| Crystal | Case | Theory | Remark | Molybdenum–hydrogen bond length [Å] | d_min(Mo–Mo) [Å] | Longest Mo–Mo bond length [Å] | Mo–Si bond length to the adsorbate [Å] |
|---|---|---|---|---|---|---|---|
| clean Mo(110) | surface Mo atom (bonded to H and 10 Mo, and to Si of the adsorbate; level with the adsorbate-free surface's top heavy atom) beside the adsorbed product of the step SiH2Cl* → SiH2* + Cl* (earlier: SiH2Cl2 dissociates at its bond to Cl), at a coverage of 0.89/nm² | r2SCAN+rVV10 | the product may have lower forms | 1.83 | 2.65 | 3.23 | 2.47 |